First-principles data

formula, symmetry, functional, result
Pb3TiO5, P21, r2SCAN+rVV10, crystal density 8.02 g/cm³; ΔE vs. competing phases 47 meV atom⁻¹; E_coh per atom 5.13 eV/atom
TlMgF3, Pm-3m, r²SCAN, net spin moment 0.00 μB/atom